{"compound": "4-atom Nb cluster on the clean buckled-dimer Si(100)-p(2×2) surface", "system": "lowest-energy isomer identified, without surface reaction", "method": "HSE06+D3(BJ)//r²SCAN+rVV10", "remark": "the same calculation in r2SCAN+rVV10 missed its lab check; an atom lies within the surface; the flat form isn't level", "binding energy per atom against free atoms (positive if bound) [eV]": 6.26}
{"compound": "Mn4/MoS2 monolayer, freestanding, with 1 in 16 top S atoms vacant", "system": "lowest-energy isomer identified, without surface reaction", "method": "DFT-PBEsol", "remark": "the same calculation in r2SCAN+rVV10 missed its lab check", "binding energy per atom against free atoms (positive if bound) [eV]": 3.10}
{"compound": "6-atom Sb cluster on TiN(111) terminated by a complete NH layer at the positions of the next N layer", "system": "lowest-energy isomer identified, without surface reaction", "method": "RPBE", "remark": "the same calculation in r2SCAN+rVV10 missed its lab check; another search's cluster is lower in this method; an idealized termination", "binding energy per atom against free atoms (positive if bound) [eV]": 2.07, "energy to split into adsorbed clusters of 4 and 2 atoms [eV]": 0.92, "energy to split into adsorbed clusters of 3 and 3 atoms [eV]": 2.04}
{"compound": "Ni6 supported on trimethylsilylated α-cristobalite SiO2(101) with OSiMe3 and OH surface densities of 2.4 and 2.4 nm⁻², respectively", "system": "lowest-energy isomer identified, without surface reaction", "method": "rev-vdW-DF2", "remark": "the same calculation in r2SCAN+rVV10 missed its lab check; may include a change of the surface itself; an atom lies within the surface; rests on an intact structure that is metastable against reacting with the surface; the program warned about an electronic state", "binding energy per atom against free atoms (positive if bound) [eV]": 2.83}
{"compound": "a 5-atom Nb cluster on Ir(111)", "system": "lowest form found, unreacted with the surface", "method": "DFT-PBEsol", "remark": "the same calculation in r2SCAN+rVV10 missed its lab check; the program warned about an electronic state", "binding energy per atom against free atoms (positive if bound) [eV]": 7.52}
{"compound": "a 6-atom Co cluster on bare GaN(10-10)", "system": "lowest form found, unreacted with the surface", "method": "HSE06+D3(BJ)//r²SCAN+rVV10", "remark": "the same calculation in r2SCAN+rVV10 missed its lab check", "binding energy per atom against free atoms (positive if bound) [eV]": 2.81, "energy to split into adsorbed clusters of 4 and 2 atoms [eV]": 1.22}
{"compound": "4-atom Zn cluster on clean beta-phase Si3N4(0001)", "system": "lowest-energy isomer identified, without surface reaction", "method": "HSE06+D3(BJ)//r²SCAN+rVV10", "remark": "the same calculation in r2SCAN+rVV10 missed its lab check; the surface is metastable, as it has a lower form", "binding energy per atom against free atoms (positive if bound) [eV]": 1.93, "energy to split into adsorbed clusters of 2 and 2 atoms [eV]": 0.70}
{"compound": "a 4-atom Sb cluster on monolayer 1T-PtSe2", "system": "lowest form found, unreacted with the surface", "method": "rev-vdW-DF2", "remark": "the same calculation in r2SCAN+rVV10 missed its lab check", "binding energy per atom against free atoms (positive if bound) [eV]": 2.57, "energy to split into adsorbed clusters of 2 and 2 atoms [eV]": 2.54}
{"compound": "Sn_2 cluster supported on a WS2 monolayer", "system": "lowest-energy isomer identified, without surface reaction", "method": "DFT-PBEsol", "remark": "the same calculation in r2SCAN+rVV10 missed its lab check; the program warned about an electronic state", "binding energy per atom against free atoms (positive if bound) [eV]": 1.99}